With r²SCAN, we obtain for Li3Sr2SbO6 (Fddd) a volume per atom of 12.5 Å³ per atom.
With r²SCAN, we obtain for Na3CuAgTlAs2 (P1) a volume per atom of 22.8 Å³ per atom.